[DFT-PBEsol] In3Ga3Al2N8 (R3m): energy of formation = -0.49 eV/atom
[BEEF-vdW] AgInSe2 (C2/m): density of states within about 0.4 eV of the Fermi level = 0.310 states/eV per atom
[DFT-r2SCAN] GaAl3BAs5 (R3m), -1.5% biaxial strain in the (0001) plane: lowest optical phonon at the zone centre (negative if imaginary) = 50.00 cm⁻¹
[r²SCAN+D3(BJ)] P2O (Pnma): density = 2.910 g/cm³, mean distance to the nearest neighbour = 1.842 Å, lattice constant a = 4.572 Å, lattice constant b = 6.426 Å, lattice constant c = 6.056 Å, mean distance from the P site to its first shell of neighbours = 1.844 Å
[PET-OMat-S (machine-learned potential)] Cu2InAlS4 (I-42m): volume = 20.1 Å³/atom
[DFT-r2SCAN] Ti2CuPd5 (I4/mmm) (remark: without LO-TO splitting): top optical phonon = 247 cm-1
[PET-OMAD-S (machine-learned potential)] Cd5MgS4Se2 (Pmm2): volume = 25.5 Å³/atom
[DFT-PBEsol] Ca2SnSe4 (Pbam): elastic Debye temperature = 258.0 K